Computed values

Formula & Space group & System & Theory & Remark & Result \\
\hline
gas-phase reaction Co(EtCp)2 → Co(EtCp)(CH3) + cyclo[C(CH2)CHCHCHCH] & - & - & optB88-vdW//PBE0-D3(BJ) & not checked against measurements; a ground state's spin is unsure & reaction enthalpy at 298 K 325.0 kJ/mol \\
Ga–O bond cleavage in Ga(OH)F(H$_{2}$O)-OGa(OH)$_{2}$(H$_{2}$O) (a cluster model of Ga$_{2}$O$_{3}$) by OH⁻ in aqueous solution & - & hydrolytic pathway, 1 M etchant, 3 added explicit waters & B3LYP-D4/C-PCM & this method missed its lab check; the metal has fewer neighbors than in many solids, so may react far more easily than its film; the metal may hold too few waters; ωB97M-V's barriers on metals are below measured ones; forms with a further bridge, which can be much lower, were left out & Gibbs energy rise at 25 °C (between the two points that set ωB97M-V's barrier) 25.8 kJ/mol \\
theta-TaN & P$\bar{6}$m2 & F atom occupying a N lattice site & r2SCAN & not checked against measurements & lowest principal value of the elastic dipole (positive if it expands the crystal) 3.9 eV; middle principal value of the elastic dipole (positive if it expands the crystal) 3.9 eV; highest principal value of the elastic dipole (positive if it expands the crystal) 13.8 eV \\
pair of neutral Al and Mn atoms in vacuum & - & lowest-energy electronic solution found, vs. two non-interacting atoms & scalar-relativistic CCSD(T) & not checked against measurements & interaction energy (1.2 Å apart) 26.03 eV; interaction energy (1.3 Å apart) 17.30 eV; interaction energy (1.4 Å apart) 11.74 eV; interaction energy (1.5 Å apart) 8.066 eV; interaction energy (1.6 Å apart) 5.559 eV; interaction energy (1.8 Å apart) 2.615 eV \\
amorphous SiO2 with 4.1 F per nm² & - & reaction Ru(tmm)(CO)3 → Ru(tmm)(CO)2* + CO (Ru(tmm)(CO)3 = tricarbonyl(trimethylenemethane)ruthenium), 1.45 nm² cell & rev-vdW-DF2//r2SCAN+rVV10 & not checked against measurements; one patch of a glass that a learned potential made; the slab has a lower form & reaction energy (from the separated reactants to the adsorbed products) 1.27 eV; reaction energy (from the separated reactants to the separated products) 1.41 eV; desorption energy of the gaseous product 0.14 eV \\
pair of neutral Tc and Ag atoms in vacuum & - & lowest electronic state found, head-on collision, vs. center-of-mass energy & scalar-relativistic PBE0 & not checked against measurements & distance of closest approach (at 1000 eV) 0.694 Å; distance of closest approach (at 3000 eV) 0.4945 Å \\
H/Ru(0001) penetration TS & - & 1.7 H atoms per nm², between the lowest-energy surface and subsurface (depth ≤ 2.15 Å) sites & rev-vdW-DF2 & - & height of H above the clean surface's top atoms -0.39 Å; distance from H to the nearest Ru 1.74 Å; Bader charge of H -0.20 e \\
the gas-phase reaction LaCl2(OiPr) → LaCl2 + OiPr & - & - & CCSD(T)//PBE0-D3(BJ) & not checked against measurements & bond dissociation enthalpy at 298 K 498.1 kJ/mol \\
aqueous-phase hydrolysis of the Ga-O linkage by water in the GaF$_{2}$(H$_{2}$O)-OGa(OH)$_{2}$(H$_{2}$O) cluster representing Ga$_{2}$O$_{3}$ & - & model with 3 extra explicit waters, bond hydrolysis in pure water & B3LYP-D4/C-PCM & this method missed its lab check; the metal has fewer neighbors than in many solids, so may react far more easily than its film; the metal may hold too few waters; ωB97M-V's barriers on metals are below measured ones; forms with a further bridge, which can be much lower, were left out & Gibbs energy rise at 25 °C (between the two points that set ωB97M-V's barrier) 35.4 kJ/mol \\
wurtzite AlN with La on 16.7% of the cation sites, with the dopants filling whole columns along c & - & stress-free, Al40La8N48 cell, single domain & r2SCAN+rVV10 & not checked against measurements & elastic constant C11 291 GPa; elastic constant C12 134 GPa; elastic constant C13 95 GPa; elastic constant C33 365 GPa; elastic constant C44 83 GPa \\
amorphous InGaZnO4 & - & O atom (bonded to 4 Zn; 2.61 Å from the defect) at interstitial H (charge -1; as H on metal; nearest metals Zn at 1.7 Å, Ga at 1.8 Å, Zn at 2.7 Å, Ga at 2.9 Å and Zn at 3.0 Å) & r2SCAN & not checked against measurements; a learned potential made the glass; usually not the lowest form at this charge; without the cell's charged background, about 0.2 eV higher per unit of positive charge; with the core hole its sign may differ & initial-state O 1s binding-energy shift (relative to its element's mean in the defect-free film) -0.15 eV; initial-state O 1s binding-energy shift (relative to the same atom without the defect) -0.26 eV \\
reaction H2* + O* → OH* + H* on Si-terminated hexagonal MoSi2(10-11) & - & - & optB88-vdW//rev-vdW-DF2 & the same calculation in rev-vdW-DF2 missed its lab check & activation barrier from the separately adsorbed reactants 0.77 eV \\
polar orthorhombic (Pca21) HfO2 with Ce on 12.5% of the cation sites & - & stress-free, one quasi-random Hf28Ce4O64 cell, uniform polarization reversal through the tetragonal structure & HSE06 on r2SCAN+rVV10 geometries & - & calculated band gap (at the transition state) 4.04 eV \\
polar orthorhombic (Pca21) HfO$_{2}$ with La on 3.12% of the cation sites and Ta on 3.12% of the cation sites & - & stress-free, one Hf$_{30}$LaTaO$_{64}$ SQS, monodomain, 1 = long axis, 3 = polarization direction with fluorite as the nonpolar reference & r2SCAN & not checked against measurements & elastic constant C44 94 GPa; elastic constant C55 88 GPa; elastic constant C66 130 GPa \\
clean Cu(100) & - & inhibitor layer of aniline (bound by aniline → C6H6N* + ½ H2), in-plane cell area 1.01 nm² & optB88-vdW//r2SCAN+rVV10 & r2SCAN+rVV10 missed its lab check on layers' densities and losses & saturation coverage (until sites run out or further molecules gain over 0.6 eV less than the first) 3.9 molecules per nm² \\
germanium vacancy close to the interface between SiO$_{2}$ and Si$_{0.75}$Ge$_{0.25}$(001) strained to the Si lattice constant & - & 0.5 Å deep in Si$_{0.75}$Ge$_{0.25}$ from interface 1, site coordinated by 1 Ge and 3 Si & HISS & one site in one model; includes a wider rearrangement of the stack; a lower state of another sort isn't counted; the same calculation in HSE06 missed its lab check & effective correlation energy U (charge -1) 0.02 eV \\